First-principles data

Calculations on HfMo2(110) (Fd-3m) grown on TiPtSn(110) (F-43m) with r2SCAN+rVV10 yield a smallest cross-interface atomic separation of 2.61 angstrom and an interface dipole (ID) of -0.42 eV.
With r2SCAN+rVV10, we obtain for neodymium monoselenide (100) (Fm-3m) grown on silver zinc tin sulfide (001) (I-42m) a smallest cross-interface atomic separation of 2.65 angstrom and an interface dipole (ID) of -2.01 eV.
With r2SCAN+rVV10, we obtain for scandium antimonide (100) (Fm-3m) grown on gallium arsenide (110) (F-43m) a smallest cross-interface atomic separation of 2.66 angstrom and an interface dipole (ID) of -0.51 eV.
Calculations on La10Si8O3(10-10) (P6/mmm) grown on zinc metavanadate (10-1) (C2/m) with r2SCAN+rVV10 yield a smallest cross-interface atomic separation of 2.28 angstrom and an interface dipole (ID) of -2.76 eV.
Calculations on palladium(111) (Fm-3m) grown on boron nitride (0001) (P63/mmc) with r2SCAN+rVV10 yield a smallest cross-interface atomic separation of 2.84 angstrom and an interface dipole (ID) of 1.17 eV.
With r2SCAN+rVV10, we obtain for tantalum(100) (Im-3m) grown on Ca3Ti2O7(100) (Cmc21) a smallest cross-interface atomic separation of 1.99 angstrom and an interface dipole (ID) of 2.14 eV.
Calculations on Pm-3n W(100) on Pca21 HfO2(100) with r2SCAN+rVV10 yield a smallest cross-interface atomic separation of 2.00 angstrom and an interface dipole (ID) of 1.06 eV.
With r2SCAN+rVV10, we obtain for P63/mmc PdTe(0001) on P21/m V2O5(001) a smallest cross-interface atomic separation of 2.87 angstrom.